Calculated properties

* orthorhombic Ga2Al4AsSb5 (Pmm2): HISS calculated largest gap near E_F 1.502 eV, calculated energy separation between the highest filled and lowest empty states 1.502 eV
* monoclinic Hf2TiSe4Te2 (C2/m), lanthanum at the hafnium position (LaHf), 1 out of 6: SevenNet-l3i5 (machine-learned potential) (remark: doubtful: it includes the strain energy of another functional's geometry) substitutional energy -0.38 eV
* orthorhombic BaMg2S3 (Immm): HSE06 unit-cell parameter a 4.092 Å, unit-cell parameter b 5.204 Å, length of lattice vector c 12.98 Å, theoretical density 3.390 g/cc, mean nearest-neighbor separation 2.617 Å, average distance from S to its 2 nearest neighbors 2.489 Å
* Pd5Cu5B2 (F-43m), Ga substituting for B, 1 in 4: LDA electronic density of states near the Fermi level (within about 0.4 eV) 0.318 states/eV per atom